Calculated properties

Q: What does hybrid DFT (HSE06) give for V_O + N near the interface of a-Al$_{2}$O$_{3}$ on a-InGaZn$_{4}$O$_{7}$ (0.2 Å into the amorphous Al2O3 from interface 1) (remark: one site in one model; shallow levels aren't counted; includes a wider rearrangement of the stack; a charge that is stable in HSE06 wasn't tried in r2SCAN)?
A: The energetically favored charge state with the Fermi level at the top of the valence band of amorphous InGaZn$_{4}$O$_{7}$ is 3 e and the equilibrium defect charge in the n-type limit, E$_{F}$ = E$_{C}$ of amorphous InGaZn$_{4}$O$_{7}$ is -1 e.

Q: What does r2SCAN-D4//PBE0-D3(BJ) give for the gas-phase reaction As(SH)3 → As(SH)2 + SH (remark: not checked against measurements)?
A: The BDE_298 is 233.2 kJ mol⁻¹.

Task: estimate the PBE0-D3(BJ)//ωB97X-V result for gaseous NiH(NH2)Cl2 (remark: spin-contaminated; a species has a lower, rearranged form).
Answer: singlet–triplet gap (E$_{T}$ − E$_{S}$) 11.6 kJ mol⁻¹

Task: estimate the optB88-vdW//r2SCAN+rVV10 result for the reaction O-H* + HfCp2Cl2 → O-Hf(C5H5)2Cl* + HCl (HfCp2Cl2 = dichlorobis(cyclopentadienyl)hafnium) at a full inhibitor layer of acetic acid (bound by AcOH + OH* → C2H3O2* + H2O; 3.4 per nm²), less one molecule per cell, on amorphous SiO$_{2}$ with 4.1 OH/nm² (1.45 nm² cell) (remark: not checked against measurements; an unconfirmed saddle; one patch of a glass that a learned potential made; the slab has a lower form).
Answer: ΔE$_{TS}$ (vs. separated reactants) -0.16 eV, E$_{a}$ from the adsorbed state 1.05 eV and transition-state energy difference between the inhibited and uninhibited surfaces (inhibited − uninhibited, each at its best site) 0.38 eV

Q: What does r2SCAN+rVV10//rev-vdW-DF2 give for the reaction Si2H6* → 2 SiH3* on Ru/Si-terminated CsCl-type RuSi(110) (remark: not checked against measurements; an adsorbate has partly split)?
A: The reaction energy with each species adsorbed separately is 0.10 eV.

Q: What does ωB97M-V//ωB97X-D3(BJ) give for the gas-phase protolysis Ir(EtCp)(cod) + HCl → Ir(cod)Cl + EtCpH (EtCpH: 1-ethylcyclopentadiene, cod: 1,5-cyclooctadiene) (remark: this method missed its lab check on transition metals' reaction enthalpies)?
A: The enthalpy of reaction at 298 K is 116.3 kJ mol⁻¹, the Δ$_{r}$G(100 °C, 1 bar) is 93.1 kJ mol⁻¹, the Δ$_{r}$G(200 °C, 1 bar) is 86.8 kJ mol⁻¹, the Δ$_{r}$G(300 °C, 1 bar) is 80.6 kJ mol⁻¹ and the Δ$_{r}$G(400 °C, 1 bar) is 74.6 kJ mol⁻¹.

Q: What does hybrid DFT (HSE06) give for a substitutional molybdenum atom in silicon (neutral, 2 unpaired electrons) (remark: from a small supercell, whose images affect the defect strongly)?
A: The d(Mo–Si) for the 4 closest Si atoms is 2.44 Å and the Mo–Si bond-stretching force constant (4 nearest Si neighbours) is 9.3 eV/Å².

Q: What does LAK + Boltzmann transport with a constant relaxation time give for L21 Ni$_{2}$CuSb (r2SCAN structure) (remark: the same calculation in r2SCAN missed its lab check on Hall coefficients for a constant mean free path; the lattice has imaginary phonons at 295 K in one or more functionals)?
A: The weak-field ordinary Hall coefficient at 295 K is 0.437 ×10⁻¹⁰ m³/C.

Q: What does DFT (r2SCAN) give for an O atom (bonded to 1 In, 1 Ga and 1 Zn at 1.87 to 2.11 Å) in InGaZnO$_{4}$ in a low-density amorphous state at 5.53 g/cm³ (defect-free, quenched sample 4) (remark: such values missed their lab check; a learned potential made the glass)?
A: The C_Q (e²qQ/h) of ¹⁷O is 5.15 MHz and the EFG tensor asymmetry is 0.39.

Task: estimate the transition-state theory on r2SCAN+rVV10 result for the reaction P-O + H2O → P-OH + H-O of one molecule with one P-O bond in P-doped amorphous SiO2 (PSG) with eight Si atoms for every P atom (simulation cell Si$_{32}$P$_{4}$O$_{74}$) (at one 1.58 Å bond picked for a low transition state and for a low product, with the attacked P bonded to 4 O, and the leaving O to 1 P and 1 Si at an angle of 147° to the bond) (remark: not checked against measurements; the glass is a bond-switching model; the highest of 2 saddles; the H passes by way of another atom; a higher saddle may lie on the way; no tunnelling or back reaction).
Answer: pre-exponential factor including the ZPE term at 25 °C (log10 of the value in s⁻¹) 14.1, log₁₀ of the elementary-step rate constant in s⁻¹ once the molecule has reached the bond, at 400 °C 3.6, log10(r/s⁻¹) for the per-bond rate r at 400 °C and an equilibrium gas pressure of 1 bar -0.3, pre-exponential factor including the ZPE term at 400 °C (log10 of the value in s⁻¹) 13.1, log₁₀ of the elementary-step rate constant in s⁻¹ once the molecule has reached the bond, at 900 °C 7.3 and log10(r/s⁻¹) for the per-bond rate r at 900 °C and an equilibrium gas pressure of 1 bar 2.1

Task: estimate the detailed balance with unit sticking on rev-vdW-DF2 result for adsorbed SiClI$_{3}$ on silicon-terminated MoSi$_{2}$(10$\bar{1}$1) (hexagonal polymorph) (remark: this method missed its lab check on binding energies).
Answer: log10 of the desorption rate constant in s⁻¹ at 200 °C 10.4, log10 of the desorption rate constant in s⁻¹ at 300 °C 11.6 and log10 of the desorption rate constant in s⁻¹ at 400 °C 12.3

Task: estimate the HSE06-D3(BJ)//r2SCAN+rVV10 result for the reaction O-H* + Ru(tmm)(CO)3 → O-Ru(CO)3(tmm·H)* (Ru(tmm)(CO)3 = tricarbonyl(trimethylenemethane)ruthenium) at a full inhibitor layer of bis(dimethylamino)dimethylsilane (bound by SiMe2(NMe2)2 + H* → SiC4H12N* + C2H7N; 1.7 per nm²), less one molecule per cell, on amorphous HfO2 with 6.7 OH per nm² (1.19 nm² cell) (remark: not checked against measurements; one patch of a glass that a learned potential made).
Answer: ΔE$_{TS}$ (vs. separated reactants) 0.62 eV, E$_{a}$ from the adsorbed state 1.68 eV, transition-state energy difference between the inhibited and uninhibited surfaces (inhibited − uninhibited, each at its best site) 0.23 eV and ΔE$_{rxn}$ (separated reactants → adsorbed products) -0.50 eV

Q: What does r2SCAN with semicore states give for an O atom (bonded to 3 In and 1 Zn at 2.05 to 2.22 Å) in amorphous In-Ga-Zn oxide (In:Ga:Zn = 10:1:1) (defect-free, quenched sample 2) (remark: such values missed their lab check; a learned potential made the glass)?
A: The C_Q (e²qQ/h) of ¹⁷O is -2.35 MHz.

Q: What does RPBE on rescaled PBEsol geometries give for the B step (close-packed, with a triangular microfacet) on the (111) surface of copper (Fm$\bar{3}$m) (unreconstructed, one layer high, from the vicinal (775) surface with terraces 13.8 Å wide) (remark: the same calculation in r2SCAN+rVV10 missed its lab check)?
A: The step energy per repeat unit along the edge is 217 meV and the formation energy per unit length of step edge is 83.4 meV/Å.

Task: estimate the optB88-vdW//rev-vdW-DF2 result for the surface dissociation step C$_{2}$H$_{5}$* + * → C$_{2}$H$_{4}$* + H* on Al/Ir-terminated IrAl(110) (remark: the same calculation in rev-vdW-DF2 missed its lab check).
Answer: energy barrier for the surface reaction from the adsorbed initial state 0.68 eV

Task: estimate the DFT-PBEsol result for perovskite SrTiO3 with 1 Zr for Ti in 4 formula units (stress-free, space group P1, pseudocubic axes a ≤ b ≤ c, single domain at 0 K and fixed strain) (remark: the same calculation in r2SCAN+rVV10 missed its lab check; seems to include a switch that may be irreversible; the cell is polar, so this may be a frozen ferroelectric's response; omits the quantum motion that keeps real SrTiO3 non-polar).
Answer: b-axis large-signal dielectric constant κ for a ±1 MV/cm field swing 193, electric-field-induced polarisation at 1 MV/cm along the stiffer of +b and −b 6.85 μC/cm², energy stored per unit volume in a 1 MV/cm field along the stiffer of the ±b directions 3.12 J/cm³, P(1 MV/cm) − P(0) along the softer sense of b 27.20 μC/cm² and stored energy density at 1 MV/cm along the b axis for the softer field polarity 4.78 J/cm³